Computed values

## β-Si3N4, vacant Si site (Va_Si), charge -1, spin 1/2, about C1 symmetry, nucleus: N with 3 Si at 1.73 to 1.75 Å, 2.85 Å from the atom with the most spin
PBEsol on HSE06 geometries results
isotropic ¹⁴N hyperfine coupling a: 2.20 MHz
axial ¹⁴N hyperfine coupling b (A∥ = a + 2b): 1.56 MHz
quadrupole coupling eQVzz/h of ¹⁴N: -1.73 MHz
net spin on the atom (in its Voronoi cell): 0.028 electrons